Simulation summary

B-type yttrium(III) oxide
functional: HSE
calculated band gap: 5.63 eV
observed: Y2O3 (Ia-3): band gap 5.6 eV (approximate value)

(100) Ti₂TaW₂Mo₄ surface in C2/m, 19.1 Å film
functional: GGA-PBEsol
calculated band gap: 0.00 eV

(11-20) ZrPdAg surface in P6₃/mmc, 9.4 Å film
functional: LDA
calculated band gap: 0.00 eV

(100) CaPt₃Si surface in I4mm, 6.0 Å film
functional: r²SCAN
calculated band gap: 0.00 eV